Al₂B₂N₃As in Amm2, keeping the Al₂B₂N₃P lattice
functional: GGA-PBE
mean distance to the nearest neighbour: 1.774 Å
mean distance from the As site to its 2 nearest neighbours: 1.917 Å

Bi2Sb4Se2Te7 in C2/m, +2.4% uniaxial strain along [010], other dimensions held
functional: PBE+D3(BJ)
mean distance to the nearest neighbour: 3.012 Å
shortest distance from Sb to its first shell of neighbours: 2.969 Å
longest distance from Sb to its first shell of neighbours: 3.107 Å

NbZr₃Si₄ in Pmmm, keeping the NbTi₃Si₄ lattice
functional: GGA-PBE
mean distance to the nearest neighbour: 2.602 Å
mean distance from the Zr site to its 12 nearest neighbours: 2.787 Å

ordered Hf₀.₂₅Ti₀.₇₅O₂ in C2/m, +1.6% [001] uniaxial strain, lateral dimensions fixed
functional: GGA-PBE
mean distance to the nearest neighbour: 1.978 Å
shortest distance from Ti to its first shell of neighbours: 1.955 Å
longest distance from Ti to its first shell of neighbours: 2.067 Å

Ga₂AlN₃ in I4̄m2, shear strain of +4.5% between the [100] and [001] directions
functional: GGA-PBEsol
mean distance to the nearest neighbour: 1.908 Å
shortest distance from N to its first shell of neighbours: 1.883 Å
longest distance from N to its first shell of neighbours: 1.966 Å

ordered In₀.₅Ga₀.₅Se, atomically thin sheet, uniaxial ε = +2% along the shortest lattice translation
functional: GGA-PBEsol
mean distance to the nearest neighbour: 2.552 Å
height between the outermost atoms: 5.066 Å
shortest distance from Ga to its first shell of neighbours: 2.495 Å
longest distance from Ga to its first shell of neighbours: 2.607 Å
transverse strain in the plane: -0.529 %

FeTe in P4/nmm, on the lattice of FeSe
functional: rev-vdW-DF2
mean distance to the nearest neighbour: 2.507 Å
mean distance from the Te site to its 4 nearest neighbours: 2.507 Å

stannite-type Cu₂HgGeS₄, +2.25% [110] uniaxial strain, lateral dimensions fixed
functional: r²SCAN
mean distance to the nearest neighbour: 2.317 Å
shortest distance from Ge to its first shell of neighbours: 2.261 Å
longest distance from Ge to its first shell of neighbours: 2.268 Å